First-principles data

SrYb2O4 (No. 62)
functional: DFT (r2SCAN)
bulk over shear modulus: 1.79
longitudinal sound speed: 5.21 km/s
transverse sound speed: 2.95 km/s
mean sound speed: 3.28 km/s
Debye temperature: 405 K
minimum lattice thermal conductivity: 1.1 W/(m K)